First-principles data

## first transition state in the aqueous cleavage of the Si-C bond of Si(OH)2F-CH3 (a cluster model of a low-k organosilicate) by OH⁻, 3 further explicit waters, etchant at 1 mol/L, associative path; at this point: Si-O forms and H transfer
ωB97M-V/SMD//B3LYP-D4 results
Si-C Wiberg bond order (bond to the leaving group): 0.78
IAO atomic charge at the Si centre: 1.86 e
net atomic charge of the leaving C from IAO population analysis: -0.94 e
Si-O Wiberg bond order (forming bond): 0.17